bixbyite indium oxide, complex formed by a F dopant on an O site and an In vacancy, charge -1, spin 1/2, on the In site with 6 O at a mean 2.19 Å, about C1 symmetry, nucleus: In with 6 O at 2.08 to 2.22 Å, 2.17 Å from the atom with the most spin
functional: DFT-HSE06
remark: this charge is never the stable one
¹¹⁵In nuclear quadrupole coupling constant: -178 MHz
electric field gradient asymmetry parameter: 0.31
N↑ − N↓ in the atom's Voronoi cell: -0.008 electrons
s-orbital spin population in the atom's PAW sphere: -0.004 electrons
atomic p spin population ρp (PAW sphere): -0.007 electrons
d-orbital spin population in the atom's PAW sphere: -0.001 electrons

monoclinic IGZO (#10), In vacancy, Ga and Zn ordered in rows, charge -2, spin 1/2, on the In site with 6 O at a mean 2.19 Å, about Cs symmetry, nucleus: In with 6 O at 2.13 to 2.23 Å, 5.07 Å from the atom with the most spin, mean of 2 alike
functional: PBEsol on HSE06 geometries
remark: the sign means little, as η is near 1
¹¹⁵In nuclear quadrupole coupling constant: 146 MHz